Simulation summary

r²SCAN predicts that pyrargyrite (Ag3SbS3) (space group R3c) has a bulk modulus K of 30 GPa.
r²SCAN gives Al3Hf2 (space group Fdd2) a bulk modulus K of 122 GPa.